With r²SCAN, we obtain for La3CrN5 (I4/mcm, tetragonal) a mean Bader basin volume (La) of 18.4 Å³, a mean Bader basin volume (Cr) of 7.4 Å³ and a mean Bader basin volume (N) of 14.1 Å³.
Calculations on Ti4Fe7Ge6 (Im-3m, cubic) with r²SCAN yield a mean Bader basin volume (Ti) of 10.3 Å³, a mean Bader basin volume (Fe) of 12.8 Å³ and a mean Bader basin volume (Ge) of 17.0 Å³.
With r²SCAN, we obtain for Mg4Pd2Sn5 (P2/m, monoclinic) a mean Bader basin volume (Mg) of 6.5 Å³, a mean Bader basin volume (Pd) of 27.2 Å³ and a mean Bader basin volume (Sn) of 31.2 Å³.
Calculations on K2AgMgBr5 (Cmc21, orthorhombic) with r²SCAN+rVV10 yield a mean Bader basin volume (K) of 21.0 Å³, a mean Bader basin volume (Ag) of 22.0 Å³, a mean Bader basin volume (Mg) of 6.2 Å³ and a mean Bader basin volume (Br) of 38.2 Å³.
With r²SCAN, we obtain for NaInGe (F-43m, cubic) a mean Bader basin volume (Na) of 9.0 Å³, a mean Bader basin volume (In) of 30.4 Å³ and a mean Bader basin volume (Ge) of 32.6 Å³.
Calculations on Y4AlGe4 (C2/m, monoclinic) with r²SCAN yield a mean Bader basin volume (Y) of 16.8 Å³, a mean Bader basin volume (Al) of 17.9 Å³ and a mean Bader basin volume (Ge) of 28.1 Å³.
Calculations on Am3CmZr4O14 (R-3m, rhombohedral) with r²SCAN yield a mean Bader basin volume (Am) of 17.6 Å³, a mean Bader basin volume (Cm) of 17.1 Å³, a mean Bader basin volume (Zr) of 10.1 Å³ and a mean Bader basin volume (O) of 13.8 Å³.
Calculations on BaNiFeF7 (Cc) with r²SCAN+U yield a mean Bader basin volume (Ba) of 23.3 Å³, a mean Bader basin volume (Ni) of 8.8 Å³, a mean Bader basin volume (Fe) of 7.2 Å³ and a mean Bader basin volume (F) of 13.1 Å³.
With r²SCAN+rVV10, we obtain for Fe3Te2 (Ibam, orthorhombic) a mean Bader basin volume (Fe) of 12.4 Å³ and a mean Bader basin volume (Te) of 33.0 Å³.
Calculations on BaGdSi4N7 (P63mc) with r²SCAN yield a mean Bader basin volume (Ba) of 22.2 Å³, a mean Bader basin volume (Gd) of 14.0 Å³, a mean Bader basin volume (Si) of 3.5 Å³ and a mean Bader basin volume (N) of 15.6 Å³.
Calculations on Na2Cd3(P2O7)2 (P-1, triclinic) with r²SCAN yield a mean Bader basin volume (Na) of 8.8 Å³, a mean Bader basin volume (Cd) of 14.4 Å³, a mean Bader basin volume (P) of 2.8 Å³ and a mean Bader basin volume (O) of 15.0 Å³.
With r²SCAN, we obtain for La9InSn2 (P4/mmm, tetragonal) a mean Bader basin volume (La) of 29.3 Å³, a mean Bader basin volume (In) of 41.2 Å³ and a mean Bader basin volume (Sn) of 41.8 Å³.
With r²SCAN, we obtain for KUO3Br (Cmcm, orthorhombic) a mean Bader basin volume (K) of 20.8 Å³, a mean Bader basin volume (U) of 15.3 Å³, a mean Bader basin volume (O) of 16.5 Å³ and a mean Bader basin volume (Br) of 39.5 Å³.
Calculations on stronalsite (Na2SrAl4Si4O16) with r²SCAN yield a mean Bader basin volume (Na) of 9.0 Å³, a mean Bader basin volume (Sr) of 17.5 Å³, a mean Bader basin volume (Al) of 3.5 Å³, a mean Bader basin volume (Si) of 2.8 Å³ and a mean Bader basin volume (O) of 17.9 Å³.
Calculations on C12H9Br2NO2S (P-1, triclinic) with r²SCAN+rVV10 yield a mean Bader basin volume (C) of 10.6 Å³, a mean Bader basin volume (H) of 6.1 Å³, a mean Bader basin volume (O) of 17.3 Å³, a mean Bader basin volume (N) of 13.9 Å³, a mean Bader basin volume (S) of 5.6 Å³ and a mean Bader basin volume (Br) of 36.8 Å³.
With r²SCAN+U, we obtain for BaSrFe4O8 (Cmc21, orthorhombic) a mean Bader basin volume (Ba) of 22.8 Å³, a mean Bader basin volume (Sr) of 18.5 Å³, a mean Bader basin volume (Fe) of 9.8 Å³ and a mean Bader basin volume (O) of 15.9 Å³.